Computed values

cesium rubidium manganese iodide CsRbMnI6 (F-43m, No. 216) by r2SCAN meta-GGA => net spin moment 0.3 μB per atom
rubidium niobium sulfide RbNbS3 (Cmc21, No. 36), (110) surface, d_slab = 12.2 Å by HSE06 hybrid DFT => ionization energy 5.1 eV
Ag5Ga4 (I4/mmm) by GAM => average DOS within approximately ±0.2 eV of the Fermi level 0.298 states/eV per atom
intermetallic MgIn2(010) slab (Cm, No. 8), d_slab = 5.0 Å by PET-OMAD-S (machine-learned potential) => E_surf 0.6 J/m²
YCuZn (P-62m) by r2SCAN+SOC (remark: doubtful: it includes the strain energy of another functional's geometry) => formation energy -0.4 eV per atom
intermetallic La2IrRh3Ga4 (P-4m2, No. 115), neutral Rh vacancy (site 3 of 3), 30 atoms per supercell, pure elements as reference by DFT (PBEsol) => energy of formation 1.8 eV
indium tin bromide InSnBr3 (R3c, No. 161), (11-20) surface, d_slab = 8.0 Å by PET-OMAD-S (machine-learned potential) => E_surf 0.1 J/m²
B1 ZrN by HSE06 hybrid DFT => average DOS within approximately ±0.4 eV of the Fermi level 0.284 states/eV per atom